Relaxed structures from a DFT study of Zn on Si's site near the interface of amorphous SiO2 on amorphous InGaZnO4

They can include metastable forms and reference structures, such as a clean host or a free molecule. Learned potentials proposed many of the starting structures, and made any amorphous part.

A periodic cell (Ga20In20O150Si34Zn21, charge +3, net moment 1 μB), relaxed in r2SCAN:
245
Lattice="11 0 0 0 11 0 0 0 26.3236" pbc="T T T"
O 6.885 4.558 0.051
Si 9.287 10.1 0.068
O 4.693 10.3 0.142
O 7.598 9.997 0.154
O 9.741 0.57 0.443
O 6.719 1.915 0.445
Zn 0.445 5.815 0.535
O 1.527 7.502 0.518
Zn 8.833 2.176 0.575
O 4.632 3.78 0.597
Ga 6.253 0.176 0.72
O 2.132 2.544 0.743
O 2.026 10.433 0.85
In 5.388 5.834 0.908
O 9.538 6.049 0.976
O 6.62 7.513 1.139
O 9.98 9.082 1.16
Ga 0.897 8.785 1.849
In 8.609 7.595 1.875
Zn 3.019 3.909 1.962
O 9.083 3.274 2.139
In 1.891 1.052 2.207
O 1.08 4.794 2.179
O 6.042 10.847 2.505
O 4.303 5.462 2.683
Zn 4.616 9.427 2.651
Ga 10.716 3.681 2.84
O 2.716 8.488 2.809
O 10.95 7.56 3.082
O 5.993 2.906 3.182
O 0.689 10.267 3.217
O 0.452 2.08 3.357
O 3.145 2.557 3.442
Zn 7.848 2.595 3.405
O 3.49 10.969 3.355
O 8.142 8.602 3.636
Zn 3.687 7.039 3.73
Ga 5.567 4.586 3.778
Zn 0.829 5.998 3.828
Zn 7.457 10.371 3.786
O 7.026 5.712 3.894
In 5.019 1.262 4.008
Ga 2.257 9.825 4.11
O 8.549 0.964 4.179
O 5.131 8.3 4.271
O 10.357 4.622 4.46
In 10.614 0.664 4.644
Zn 6.855 7.496 4.84
In 9.947 8.306 4.758
O 2.402 6.234 4.949
Ga 2.515 2.236 5.162
In 8.41 5.01 5.342
O 6.254 10.961 5.28
O 4.795 4.634 5.443
O 1.624 0.638 5.494
O 7.314 3.232 5.596
O 2.623 9.115 5.72
O 8.622 7.018 5.847
O 9.944 10.065 5.799
O 4.189 1.83 5.934
Zn 5.086 9.405 5.949
O 1.817 3.649 6.136
O 0.204 7.257 6.12
Zn 10.881 3.783 6.247
Ga 3.149 4.993 6.245
In 7.846 1.221 6.266
O 10.051 1.98 6.369
Ga 1.964 7.574 6.469
Ga 5.668 3.584 6.758
O 6.237 8.053 6.959
O 9.493 4.87 7.281
In 2.089 10.569 7.292
O 3.174 6.486 7.39
Ga 9.971 6.77 7.442
O 6.183 1.915 7.593
O 4.277 10.19 7.565
Ga 4.578 1.013 7.697
O 6.583 4.966 7.717
Zn 9.908 10.013 7.732
O 3.976 3.992 7.779
O 7.872 10.769 7.931
Zn 5.354 6.56 8.017
Ga 7.447 8.876 8.075
O 1.675 8.696 8.217
Zn 10.617 1.8 8.318
O 8.733 2.337 8.324
O 9.193 8.267 8.276
O 0.349 0.046 8.442
O 2.836 1.325 8.413
Ga 2.578 3.153 8.593
Ga 8.028 4.109 8.55
O 0.36 6.283 8.709
O 0.734 3.36 8.801
Ga 7.054 1.095 9.278
In 2.295 7.014 9.364
O 4.469 7.531 9.485
Ga 10.798 4.793 9.574
O 5.199 0.625 9.66
In 4.782 9.546 9.742
O 6.856 8.93 9.826
O 7.004 3 9.86
O 8.956 5.004 9.9
Zn 0.934 9.611 9.926
O 3.402 3.124 10.352
Zn 5.28 3.779 10.415
O 3.187 5.769 10.74
O 2.89 10.09 10.708
In 3.136 1.111 10.841
O 6.125 5.611 10.755
O 10.308 10.208 10.787
O 7.797 0.502 10.907
O 1.371 8.046 11.107
In 8.399 9.417 11.153
O 9.822 2.431 11.319
O 0.506 4.956 11.27
Ga 7.912 5.739 11.29
Ga 4.705 6.667 11.293
Zn 2.357 4.272 11.555
Ga 10.582 0.79 11.72
In 7.829 2.445 11.836
O 8.824 7.272 11.775
O 1.276 1.531 11.852
O 4.747 8.477 12.007
O 5.701 2.648 12.156
In 0.234 6.857 12.347
Zn 10.582 3.768 12.509
O 7.803 4.472 12.642
In 2.673 8.895 12.704
O 3.628 1.212 12.941
O 4.481 5.632 13.095
O 7.529 9.293 13.24
O 9.896 10.991 13.314
O 5.983 0.27 13.376
Si 5.12 1.656 13.372
Ga 5.665 9.405 13.362
O 2.353 4.124 13.489
O 2.174 6.856 13.469
O 10.347 5.432 13.575
O 10.467 8.389 13.612
In 6.017 4.318 13.746
O 1.401 10.208 13.724
Zn 8.612 7.722 13.765
In 1.855 1.916 13.912
Zn 7.916 0.107 14.032
O 8.219 2.021 14.031
Si 3.05 5.554 13.952
O 10.842 2.663 14.082
O 6.601 7.018 14.114
Si 10.859 9.887 14.081
O 4.196 9.204 14.487
O 5.249 2.637 14.635
Si 9.469 2.546 14.949
O 6.437 6.053 15.001
Si 9.963 5.39 15.132
O 9.033 6.71 15.408
O 9.077 4.057 15.459
O 3.401 5.557 15.534
O 10.382 10.041 15.636
O 2.263 1.656 15.831
O 0.242 5.442 16.079
Si 4.311 9.579 16.098
O 5.484 10.7 16.128
O 9.779 1.578 16.2
O 7.95 10.8 16.393
Si 9.57 0.03 16.624
Zn 7.759 6.476 16.655
O 2.987 10.24 16.733
O 4.913 8.297 16.87
Si 2.6 0.805 17.131
O 4.59 3.839 17.093
Si 3.522 5.046 17.082
Si 6.558 0.224 17.212
O 6.396 1.821 17.399
Si 0.639 5.359 17.641
O 2.07 4.603 17.658
O 3.867 1.435 17.942
O 6.59 6.381 17.923
Si 5.036 2.55 17.964
O 4.02 6.225 18.074
Si 5.262 7.265 18.092
O 9.964 10.744 18.14
O 1.349 0.805 18.155
O 0.732 6.887 18.185
O 10.501 4.567 18.479
O 6.437 10.49 18.646
Si 10.994 0.675 19.006
O 10.175 2.055 19.204
O 5.598 8.125 19.427
O 5.378 3.058 19.462
O 2.634 8.201 19.541
Si 1.243 7.371 19.64
Si 10.314 3.559 19.747
Si 5.81 9.671 19.905
O 0.291 0.002 20.424
O 3.099 3.887 20.442
O 0.188 8.354 20.388
O 4.3 10.072 20.353
O 1.491 6.041 20.513
O 0.613 3.579 20.68
Si 4.683 3.829 20.692
O 9.054 4.025 20.671
O 5.159 5.378 20.835
Si 3.32 8.879 20.856
Si 1.794 4.569 21.08
O 6.702 9.856 21.229
Si 0.582 9.671 21.277
O 4.027 7.705 21.739
O 2.137 9.557 21.715
O 4.961 3.044 22.071
Si 4.968 6.43 22.052
Si 8.798 3.934 22.269
O 6.452 6.949 22.377
O 7.535 2.994 22.573
O 10.764 9.768 22.642
O 1.915 4.721 22.68
O 8.851 8.025 22.845
Si 6.709 10.382 22.783
O 6.02 0.837 22.93
Si 6.09 2.433 23.037
O 10.149 3.416 22.991
O 8.512 5.389 22.999
O 8.288 10.603 23.115
Si 7.811 6.858 23.195
O 4.35 5.601 23.334
Si 9.393 9.464 23.384
O 6.03 9.356 23.815
Si 2.908 5.071 23.89
O 5.766 2.909 24.559
Si 10.559 3.438 24.555
O 2.325 6.343 24.736
O 0.725 2.36 24.833
O 2.958 3.711 24.798
O 7.522 6.897 24.81
O 9.69 9.442 24.972
O 2.794 9.104 25.098
O 2.965 0.93 25.182
O 10.87 4.939 25.153
O 9.123 3.175 25.318
Si 2.232 2.39 25.442
In 8.681 5.278 25.606
In 6.158 8.454 25.606
Si 2.726 7.582 25.7
Si 3.103 10.479 25.933
Si 5.941 3.233 26.125
O 4.283 7.296 26.176

A periodic cell (Ga20In20O150Si34Zn21, charge +3, net moment 1 μB), relaxed in r2SCAN:
245
Lattice="11 0 0 0 11 0 0 0 26.3236" pbc="T T T"
Si 9.322 10.113 0.093
O 4.763 10.288 0.101
O 7.636 9.983 0.181
O 6.75 1.909 0.435
O 9.753 0.573 0.536
O 1.581 7.484 0.526
Zn 8.858 2.19 0.641
O 4.678 3.765 0.58
Zn 0.475 5.803 0.577
Ga 6.297 0.171 0.743
O 2.203 2.521 0.751
O 2.104 10.412 0.85
In 5.424 5.811 0.9
O 9.557 6.036 0.983
O 10.029 9.053 1.135
O 6.613 7.516 1.167
In 8.618 7.603 1.834
Ga 0.971 8.762 1.869
Zn 3.059 3.89 1.981
In 1.951 1.024 2.213
O 9.098 3.292 2.203
O 1.115 4.77 2.197
O 6.09 10.804 2.521
O 4.355 5.438 2.695
Zn 4.68 9.382 2.713
O 2.806 8.468 2.841
Ga 10.76 3.657 2.88
O 0.036 7.528 3.084
O 6.02 2.875 3.192
O 0.764 10.237 3.198
O 0.48 2.035 3.313
O 3.553 10.949 3.369
O 3.165 2.553 3.47
Zn 7.88 2.601 3.488
O 8.193 8.574 3.623
Ga 5.606 4.556 3.798
Zn 3.734 7.008 3.773
Zn 7.511 10.339 3.819
O 7.082 5.653 3.929
Zn 0.886 5.964 3.861
In 5.086 1.221 4.033
Ga 2.31 9.823 4.149
O 8.578 0.932 4.182
O 5.198 8.254 4.349
O 10.452 4.575 4.526
In 10.672 0.646 4.639
In 9.996 8.249 4.744
Zn 6.919 7.441 4.836
O 2.461 6.171 4.976
Ga 2.584 2.194 5.191
O 6.328 10.92 5.306
In 8.492 4.988 5.4
O 1.712 0.575 5.463
O 4.83 4.588 5.475
O 7.387 3.215 5.573
O 2.632 9.048 5.742
O 10.045 10.009 5.763
O 4.256 1.803 5.934
O 8.64 7.006 5.854
Zn 5.184 9.335 6.027
O 0.214 7.179 6.123
In 7.978 1.246 6.309
O 10.145 1.916 6.302
O 1.948 3.561 6.325
Zn 10.942 3.719 6.337
Ga 3.224 4.997 6.305
Ga 1.951 7.531 6.518
Ga 5.754 3.59 6.764
O 6.307 8.036 7.115
O 9.545 4.848 7.347
In 2.12 10.523 7.298
O 6.227 1.917 7.55
O 3.052 6.402 7.476
Ga 10.003 6.748 7.484
O 4.329 10.17 7.565
Ga 4.63 0.995 7.689
O 6.68 4.952 7.73
Zn 9.962 9.979 7.68
O 4.108 3.933 7.928
O 7.968 10.769 7.919
Ga 7.525 8.941 8.136
O 1.659 8.679 8.235
O 2.864 1.266 8.343
Zn 10.485 1.737 8.307
O 9.25 8.256 8.308
Ga 2.497 3.076 8.437
Zn 5.723 6.615 8.413
O 0.36 0.033 8.456
O 8.635 2.272 8.464
O 0.653 3.309 8.737
Ga 8.008 4.027 8.678
O 0.364 6.295 8.785
Ga 7.11 1.275 9.226
In 2.337 6.991 9.42
Ga 10.786 4.76 9.545
O 5.294 0.643 9.627
O 4.424 7.628 9.553
In 4.824 9.609 9.773
O 6.744 3.146 9.934
Zn 4.982 4.033 9.887
O 6.9 8.983 9.887
Zn 0.848 9.566 9.9
O 8.966 4.917 10.001
O 3.234 3.054 10.259
O 6.22 5.919 10.501
O 3.419 5.611 10.642
O 2.9 10.099 10.715
O 10.258 10.23 10.812
O 7.736 0.564 10.931
In 3.032 1.12 10.866
O 1.356 8.039 11.091
O 0.51 4.905 11.253
Ga 7.886 5.763 11.303
In 8.408 9.344 11.264
O 9.634 2.341 11.371
Ga 4.759 6.703 11.364
Zn 2.352 4.248 11.486
Ga 10.531 0.778 11.824
O 8.902 7.235 11.794
O 1.18 1.615 11.868
In 7.636 2.598 11.86
O 4.736 8.4 12.199
O 5.62 2.465 12.346
In 0.211 6.823 12.337
Zn 10.568 3.714 12.464
O 7.559 4.577 12.691
In 2.636 9 12.692
O 3.501 1.022 12.959
O 4.603 5.641 13.152
O 2.213 6.851 13.325
O 7.481 9.155 13.264
O 9.724 10.888 13.313
O 2.418 4.14 13.411
O 5.874 0.057 13.549
Si 4.994 1.434 13.471
O 10.356 5.372 13.582
O 10.501 8.329 13.67
Ga 5.605 9.132 13.73
O 1.254 10.294 13.669
Zn 8.627 7.713 13.806
In 1.856 1.998 13.945
In 5.856 4.08 13.931
Si 3.084 5.584 13.859
Zn 7.795 0.078 14.015
O 8.101 2.023 14.03
O 10.744 2.544 13.989
Si 10.767 9.861 14.104
O 3.859 9.392 14.496
O 4.91 2.39 14.748
Si 9.398 2.498 14.909
Si 9.89 5.376 15.128
O 5.917 7.66 15.125
O 8.812 6.592 15.335
O 3.339 5.631 15.448
O 9.104 3.997 15.463
O 10.267 9.997 15.655
O 1.971 2.311 15.923
O 6.608 4.485 15.876
Si 3.824 9.893 16.048
O 0.148 5.536 16.108
Zn 7.136 6.226 16.091
O 9.702 1.532 16.161
O 5.267 10.61 16.273
O 2.573 10.825 16.372
O 7.815 10.81 16.352
Si 9.446 0.007 16.616
O 6.302 7.933 16.574
O 4.509 3.863 16.979
Si 3.559 5.155 16.968
Si 2.321 1.278 17.09
O 3.807 8.659 17.097
Si 6.437 0.233 17.188
O 6.246 1.826 17.315
O 2.144 4.928 17.706
Si 0.599 5.439 17.65
O 4.495 6.245 17.74
Si 4.984 7.757 17.687
O 3.667 1.621 17.945
Si 4.945 2.609 17.9
O 9.852 10.784 18.144
O 1.118 1.142 18.151
O 0.552 6.94 18.262
O 10.591 4.484 18.485
O 6.465 10.641 18.689
Si 10.829 0.757 19.027
O 5.764 8.185 19.034
O 9.935 2.066 19.356
O 5.344 3.15 19.373
O 2.61 7.999 19.602
Si 1.131 7.329 19.715
Si 10.312 3.567 19.797
Si 5.852 9.651 19.808
O 4.304 9.934 20.194
O 0.287 0.019 20.372
O 3.115 4.012 20.436
O 0.161 8.389 20.449
O 1.27 5.979 20.58
O 0.653 3.453 20.682
Si 4.7 3.876 20.657
O 9.133 4.188 20.745
O 5.248 5.397 20.827
Si 3.327 8.806 20.822
Si 1.754 4.535 21.103
O 6.67 9.736 21.185
Si 0.605 9.725 21.269
O 2.178 9.579 21.645
O 4.119 7.707 21.722
O 4.992 3.039 22.004
Si 5.031 6.416 22.065
Si 8.839 3.979 22.324
O 6.511 6.925 22.431
O 7.558 3.039 22.559
O 1.914 4.678 22.7
O 10.828 9.836 22.659
Si 6.734 10.355 22.715
O 6.065 0.828 22.794
O 8.924 8.038 22.874
Si 6.117 2.422 22.979
O 10.175 3.412 23.034
O 8.32 10.6 22.995
O 8.561 5.404 23.13
O 4.364 5.576 23.308
Si 7.867 6.896 23.262
Si 9.44 9.508 23.368
O 6.092 9.372 23.805
Si 2.925 5.052 23.888
O 5.78 2.837 24.52
Si 10.605 3.414 24.597
O 2.354 6.338 24.717
O 2.998 3.699 24.801
O 0.773 2.334 24.852
O 7.583 6.966 24.87
O 9.712 9.55 24.956
O 2.843 9.088 25.09
O 3.017 0.915 25.174
O 10.925 4.914 25.19
O 9.175 3.147 25.364
Si 2.285 2.372 25.451
In 8.728 5.268 25.597
In 6.164 8.48 25.619
Si 2.765 7.565 25.694
Si 3.162 10.463 25.924
Si 5.969 3.21 26.081
O 4.323 7.269 26.153
O 6.902 4.553 26.287

A periodic cell (Ga20In20O150Si34Zn21, charge +3, net moment 1 μB), relaxed in r2SCAN:
245
Lattice="11 0 0 0 11 0 0 0 26.3236" pbc="T T T"
O 6.895 4.572 0.059
Si 9.3 10.116 0.082
O 4.715 10.314 0.13
O 7.61 10.003 0.157
O 6.718 1.929 0.431
O 9.742 0.589 0.452
Zn 0.454 5.827 0.543
O 1.543 7.514 0.519
Zn 8.836 2.197 0.597
O 4.636 3.802 0.59
Ga 6.273 0.189 0.721
O 2.162 2.547 0.735
O 2.053 10.441 0.837
In 5.4 5.848 0.915
O 9.547 6.063 0.982
O 6.62 7.535 1.156
O 9.993 9.094 1.171
In 8.617 7.612 1.87
Ga 0.925 8.792 1.856
Zn 3.032 3.918 1.961
In 1.925 1.055 2.197
O 9.088 3.279 2.176
O 1.096 4.792 2.174
O 6.08 10.84 2.503
Zn 4.65 9.422 2.644
O 4.329 5.466 2.696
Ga 10.739 3.67 2.847
O 2.76 8.499 2.808
O 10.995 7.556 3.084
O 6.021 2.906 3.175
O 0.737 10.271 3.195
O 0.484 2.069 3.329
O 3.534 10.982 3.338
O 3.169 2.585 3.457
Zn 7.877 2.586 3.464
Zn 3.708 7.048 3.734
O 8.172 8.589 3.654
Ga 5.59 4.58 3.781
Zn 0.856 5.986 3.829
Zn 7.481 10.354 3.802
O 7.053 5.693 3.922
In 5.067 1.258 4.005
Ga 2.297 9.848 4.115
O 8.573 0.927 4.196
O 5.165 8.297 4.272
O 10.42 4.6 4.487
In 10.665 0.651 4.63
In 9.986 8.268 4.767
O 2.438 6.201 4.945
Zn 6.882 7.473 4.851
Ga 2.578 2.229 5.174
O 6.29 10.956 5.279
O 1.719 0.609 5.448
In 8.458 4.99 5.36
O 4.824 4.619 5.464
O 7.361 3.208 5.568
O 2.633 9.081 5.709
O 10.088 10.019 5.794
O 4.263 1.872 5.936
O 8.65 6.997 5.858
Zn 5.124 9.398 5.938
O 0.228 7.175 6.121
Ga 3.198 5.006 6.247
In 7.952 1.237 6.314
O 10.146 1.942 6.275
O 1.922 3.601 6.286
Zn 10.928 3.748 6.277
Ga 1.971 7.554 6.475
Ga 5.717 3.548 6.735
O 6.259 8.029 6.949
O 9.512 4.823 7.301
In 2.098 10.55 7.269
O 3.177 6.454 7.405
Ga 9.987 6.724 7.455
O 4.3 10.189 7.528
O 6.225 1.895 7.572
Ga 4.612 1.011 7.7
O 6.618 4.935 7.715
Zn 9.928 9.97 7.721
O 4.092 3.964 7.93
O 7.927 10.711 7.896
Zn 5.414 6.571 8.043
Ga 7.476 8.857 8.056
O 1.671 8.679 8.2
O 2.844 1.305 8.347
Zn 10.516 1.757 8.253
O 9.213 8.223 8.284
O 0.359 0.042 8.426
O 8.656 2.237 8.405
Ga 2.511 3.12 8.486
Ga 8.024 4.015 8.599
O 0.367 6.25 8.735
O 0.669 3.311 8.761
Ga 7.119 1.19 9.268
In 2.286 6.999 9.367
O 4.437 7.584 9.451
O 5.212 0.644 9.627
Ga 10.793 4.746 9.579
In 4.788 9.587 9.697
O 6.841 8.904 9.8
O 6.845 3.092 9.894
Zn 5.1 3.982 9.895
O 8.955 4.961 9.926
Zn 0.916 9.621 9.897
O 3.291 3.118 10.294
O 6.119 5.718 10.643
O 3.258 5.748 10.707
O 2.874 10.113 10.686
O 10.262 10.201 10.737
In 3.134 1.136 10.816
O 7.765 0.517 10.926
O 1.359 8.06 11.089
In 8.355 9.422 11.12
Ga 7.876 5.753 11.243
Ga 4.717 6.742 11.242
O 0.548 4.941 11.257
O 9.756 2.461 11.351
Zn 2.41 4.271 11.573
Ga 10.483 0.798 11.652
O 1.218 1.451 11.832
In 7.745 2.515 11.808
O 8.803 7.281 11.752
O 4.722 8.522 11.998
O 5.633 2.577 12.182
In 0.255 6.823 12.319
Zn 10.695 3.711 12.507
O 7.672 4.562 12.668
In 2.639 8.952 12.658
O 3.598 1.101 12.947
O 4.524 5.795 13.142
O 7.456 9.195 13.306
O 9.839 10.936 13.271
O 5.973 0.247 13.425
Si 5.07 1.61 13.4
Ga 5.606 9.426 13.371
O 2.412 4.217 13.483
O 10.325 5.414 13.542
O 2.17 6.939 13.457
In 5.843 4.246 13.587
O 10.508 8.358 13.608
Zn 8.65 7.709 13.705
O 1.356 10.258 13.767
In 1.754 1.585 13.909
Zn 7.899 0.098 13.977
O 8.214 2.012 14
Si 3.049 5.645 13.952
O 10.864 2.606 14.089
Si 10.807 9.87 14.076
O 4.147 9.212 14.509
O 5.174 2.619 14.652
O 6.207 7.074 14.77
Si 9.465 2.517 14.919
Si 9.926 5.367 15.09
O 6.18 5.98 15.299
O 8.929 6.662 15.342
O 9.091 4.023 15.443
O 3.385 5.662 15.546
O 10.305 10.012 15.624
O 2.243 1.637 15.826
O 0.167 5.524 16.082
Si 4.272 9.595 16.117
O 5.435 10.724 16.146
O 9.755 1.554 16.182
O 7.907 10.793 16.42
Si 9.524 0.021 16.626
O 2.949 10.24 16.766
Zn 8.055 6.638 16.909
O 4.89 8.323 16.895
Si 2.574 0.815 17.145
O 4.538 3.856 17.064
Si 3.508 5.093 17.075
Si 6.519 0.248 17.219
O 6.363 1.847 17.386
O 2.042 4.68 17.641
Si 0.601 5.406 17.632
O 3.839 1.458 17.948
Si 5.003 2.579 17.945
O 6.629 6.44 17.86
O 4.068 6.226 18.092
Si 5.283 7.294 18.103
O 9.951 10.745 18.136
O 1.326 0.829 18.171
O 0.666 6.931 18.192
O 10.47 4.596 18.47
O 6.409 10.524 18.659
Si 10.964 0.693 19.007
O 10.143 2.076 19.189
O 5.361 3.103 19.434
O 5.631 8.14 19.438
O 2.61 8.203 19.542
Si 1.208 7.395 19.648
Si 10.301 3.577 19.739
Si 5.799 9.694 19.918
O 4.282 10.075 20.345
O 0.252 0.027 20.43
O 3.098 3.934 20.44
O 0.16 8.383 20.395
O 1.444 6.054 20.504
O 0.616 3.583 20.652
Si 4.684 3.86 20.681
O 9.057 4.055 20.677
O 5.176 5.404 20.828
Si 3.301 8.888 20.854
Si 1.779 4.588 21.076
O 6.689 9.887 21.239
Si 0.561 9.699 21.284
O 4.016 7.716 21.732
O 2.12 9.578 21.705
O 4.97 3.059 22.049
Si 4.966 6.448 22.051
Si 8.801 3.955 22.277
O 6.447 6.971 22.39
O 7.54 3.008 22.567
O 1.898 4.743 22.674
O 10.757 9.791 22.655
Si 6.704 10.404 22.798
O 6.016 0.86 22.945
O 8.846 8.044 22.855
Si 6.092 2.458 23.034
O 10.153 3.437 22.996
O 8.507 5.408 23.004
O 8.284 10.62 23.128
Si 7.807 6.877 23.209
O 4.341 5.607 23.317
Si 9.388 9.482 23.4
O 6.027 9.372 23.821
Si 2.9 5.081 23.883
O 5.768 2.949 24.55
Si 10.562 3.45 24.566
O 2.332 6.355 24.733
O 0.728 2.369 24.836
O 2.959 3.717 24.78
O 7.523 6.912 24.823
O 9.698 9.456 24.984
O 2.815 9.11 25.088
O 2.976 0.938 25.163
O 10.88 4.95 25.16
O 9.126 3.186 25.326
Si 2.241 2.396 25.433
In 8.692 5.29 25.615
In 6.16 8.473 25.616
Si 2.739 7.591 25.699
Si 3.123 10.488 25.92
Si 5.946 3.252 26.122
O 4.294 7.302 26.174

A periodic cell (Ga20In20O150Si34Zn21, charge +4), relaxed in r2SCAN:
245
Lattice="11 0 0 0 11 0 0 0 26.3236" pbc="T T T"
O 6.892 4.548 0.031
Si 9.288 10.094 0.077
O 4.711 10.285 0.141
O 7.603 9.986 0.152
O 6.727 1.907 0.448
O 9.732 0.565 0.477
Zn 0.453 5.816 0.539
O 1.542 7.498 0.525
Zn 8.827 2.173 0.616
O 4.644 3.775 0.599
Ga 6.267 0.168 0.727
O 2.167 2.531 0.737
O 2.046 10.414 0.842
In 5.399 5.826 0.899
O 9.539 6.041 0.967
O 6.608 7.517 1.155
O 9.981 9.072 1.166
In 8.6 7.586 1.865
Ga 0.93 8.783 1.853
Zn 3.031 3.9 1.962
In 1.922 1.041 2.192
O 9.065 3.266 2.181
O 1.089 4.777 2.167
O 6.075 10.824 2.512
Zn 4.646 9.409 2.645
O 4.321 5.456 2.683
Ga 10.724 3.666 2.84
O 2.764 8.49 2.825
O 10.991 7.544 3.072
O 6.007 2.904 3.171
O 0.73 10.25 3.203
O 0.456 2.053 3.301
O 3.535 10.965 3.336
O 3.158 2.55 3.443
Zn 7.86 2.594 3.49
O 8.159 8.584 3.647
Zn 3.712 7.03 3.731
Ga 5.583 4.583 3.779
Zn 0.853 5.973 3.816
Zn 7.479 10.351 3.81
O 7.044 5.705 3.925
In 5.058 1.251 4.011
Ga 2.293 9.85 4.128
O 8.56 0.928 4.194
O 5.17 8.28 4.284
O 10.378 4.616 4.455
In 10.658 0.647 4.624
In 9.986 8.277 4.745
O 2.423 6.215 4.944
Zn 6.884 7.479 4.875
Ga 2.566 2.221 5.172
O 6.285 10.943 5.286
O 1.71 0.589 5.448
O 4.807 4.62 5.444
In 8.429 4.992 5.377
O 7.351 3.196 5.545
O 2.672 9.091 5.722
O 8.645 7.009 5.846
O 10.029 10.029 5.774
O 4.245 1.838 5.943
Zn 5.105 9.388 5.955
O 0.223 7.23 6.126
O 1.85 3.619 6.154
Zn 10.905 3.752 6.223
In 7.945 1.243 6.317
O 10.142 1.935 6.275
Ga 3.168 4.979 6.257
Ga 1.986 7.548 6.437
Ga 5.661 3.552 6.749
O 6.267 8.017 6.949
O 9.528 4.837 7.283
In 2.128 10.561 7.285
O 3.18 6.481 7.39
Ga 10.003 6.736 7.46
O 6.217 1.916 7.584
O 4.322 10.179 7.562
Ga 4.629 0.999 7.737
O 6.62 4.928 7.683
Zn 9.94 9.977 7.698
O 3.982 3.984 7.797
O 7.923 10.725 7.907
Zn 5.397 6.524 8.046
Ga 7.478 8.86 8.062
Zn 10.543 1.781 8.242
O 1.675 8.709 8.227
O 9.224 8.24 8.277
O 0.363 0.049 8.417
O 2.868 1.303 8.405
O 8.676 2.257 8.38
Ga 2.563 3.125 8.572
Ga 8.004 4.021 8.596
O 0.381 6.254 8.721
O 0.717 3.31 8.798
Ga 7.151 1.169 9.262
In 2.303 7.014 9.35
O 4.478 7.538 9.475
Ga 10.789 4.753 9.556
O 5.254 0.625 9.656
O 6.88 8.906 9.814
In 4.82 9.554 9.761
O 6.922 3.047 9.92
O 8.95 4.979 9.894
Zn 0.933 9.624 9.901
O 3.373 3.122 10.354
Zn 5.229 3.794 10.446
O 6.12 5.637 10.748
O 3.185 5.778 10.741
O 2.906 10.099 10.714
O 10.332 10.242 10.773
O 7.824 0.526 10.915
In 3.153 1.115 10.874
O 1.356 8.069 11.085
In 8.42 9.436 11.115
O 0.484 4.957 11.263
Ga 7.91 5.75 11.267
Ga 4.704 6.681 11.292
O 9.814 2.457 11.358
Zn 2.33 4.28 11.538
Ga 10.585 0.816 11.733
O 8.861 7.276 11.729
In 7.808 2.488 11.845
O 1.28 1.542 11.873
O 4.75 8.479 12.009
O 5.695 2.656 12.211
In 0.197 6.877 12.313
Zn 10.582 3.788 12.528
O 7.792 4.52 12.66
In 2.672 8.902 12.702
O 3.627 1.227 12.982
O 4.453 5.619 13.086
O 7.559 9.332 13.186
O 9.89 0.001 13.311
O 5.965 0.248 13.427
Si 5.125 1.654 13.423
O 2.151 6.863 13.44
Ga 5.681 9.335 13.412
O 2.316 4.135 13.476
O 10.362 5.441 13.58
O 10.414 8.384 13.615
Zn 8.556 7.729 13.711
O 1.373 10.174 13.725
In 6.017 4.358 13.774
In 1.853 1.961 13.922
Si 3.019 5.561 13.939
Zn 7.906 0.132 14.001
O 8.206 2.039 14.027
O 6.539 7.191 13.956
O 10.827 2.682 14.098
Si 10.83 9.883 14.086
O 4.161 9.209 14.492
O 5.262 2.662 14.672
O 6.244 6.279 14.903
Si 9.448 2.553 14.957
Si 9.917 5.403 15.12
O 8.897 6.678 15.311
O 9.048 4.065 15.463
O 3.357 5.557 15.524
O 10.35 10.043 15.638
O 2.244 1.706 15.847
O 0.151 5.533 16.11
Si 4.254 9.6 16.098
O 5.445 10.7 16.145
O 9.756 1.581 16.202
O 7.92 10.808 16.385
Zn 7.557 6.419 16.485
Si 9.539 0.033 16.627
O 2.93 10.276 16.716
O 4.82 8.317 16.895
Si 2.564 0.835 17.143
O 4.546 3.841 17.092
Si 3.468 5.04 17.071
Si 6.532 0.225 17.213
O 6.363 1.821 17.402
O 2.008 4.605 17.628
Si 0.59 5.388 17.657
O 6.532 6.404 17.869
O 3.836 1.443 17.96
Si 5.008 2.557 17.968
O 3.971 6.213 18.073
Si 5.188 7.277 18.092
O 9.932 10.757 18.145
O 1.304 0.845 18.151
O 0.726 6.902 18.217
O 10.465 4.582 18.498
O 6.435 10.479 18.643
Si 10.954 0.694 19.014
O 10.132 2.069 19.225
O 5.592 8.108 19.425
O 5.367 3.078 19.457
O 2.642 8.196 19.567
Si 1.245 7.374 19.67
Si 10.288 3.575 19.765
Si 5.818 9.661 19.904
O 0.281 0.013 20.421
O 3.085 3.88 20.442
O 0.196 8.364 20.414
O 4.311 10.067 20.352
O 1.49 6.043 20.541
O 0.597 3.584 20.686
Si 4.67 3.839 20.691
O 9.041 4.05 20.703
O 5.133 5.394 20.83
Si 3.324 8.889 20.877
Si 1.785 4.563 21.09
O 6.714 9.834 21.224
Si 0.585 9.691 21.285
O 2.143 9.589 21.721
O 4.039 7.726 21.767
O 4.964 3.057 22.069
Si 4.968 6.437 22.06
Si 8.795 3.935 22.298
O 6.465 6.931 22.377
O 7.534 2.994 22.601
O 10.766 9.789 22.65
O 1.917 4.703 22.692
Si 6.71 10.377 22.773
O 6.014 0.831 22.899
O 8.861 8.024 22.861
Si 6.083 2.426 23.033
O 10.146 3.402 23.012
O 8.518 5.383 23.059
O 8.285 10.601 23.121
Si 7.813 6.864 23.214
O 4.353 5.605 23.34
Si 9.398 9.469 23.39
O 6.031 9.354 23.809
Si 2.916 5.06 23.893
O 5.754 2.878 24.562
Si 10.579 3.419 24.568
O 2.324 6.324 24.747
O 0.749 2.348 24.834
O 2.982 3.7 24.797
O 7.518 6.914 24.827
O 9.703 9.459 24.978
O 2.811 9.089 25.09
O 2.987 0.914 25.175
O 10.881 4.929 25.157
Si 2.259 2.376 25.437
O 9.158 3.162 25.362
In 8.686 5.274 25.587
In 6.148 8.458 25.608
Si 2.735 7.57 25.698
Si 3.12 10.463 25.924
Si 5.948 3.219 26.12
O 4.292 7.283 26.171
